First-principles data

- YNbO₄ (space group #4), [001] axis strained uniaxially by +1.5%: PBEsol electron band mass 1.71 m_0
- CaMgFeH6 (space group F-43m): PBE electron band mass 0.91 m_0
- 2H-Si₀.₅Ge₀.₅: PBEsol electron band mass 0.13 m_0
- Cs4PtNiH4 (space group P4/mmm): PBEsol electron band mass 0.41 m_0
- In₃ScAl₂N₆ (space group #8): PBE electron band mass 0.18 m_0
- SnHfO4 (space group P-421m), -1.5% uniaxial strain along [110]: r2SCAN+rVV10 electron band mass 0.43 m_0
- SrH₄O₃ (space group #26), +1.6% equibiaxial strain in (100): PBE+D3(BJ) electron band mass 0.48 m_0
- PbO (space group #36), same cell size and shape as SnO: LDA electron band mass 0.26 m_0
- ordered PtSe₀.₂₅S₁.₇₅, nanosheet, under an in-plane biaxial strain of +2%: r²SCAN electron band mass 0.56 m_0
- GaB₇N₈ (space group #44), P = 1 GPa: r2SCAN+D3(BJ) electron band mass 0.58 m_0
- Cs₃Cl₂Br (space group #187): PBE+D3(BJ) electron band mass 0.39 m_0
- SnMgO2 (space group P4mm): PBEsol electron band mass 0.49 m_0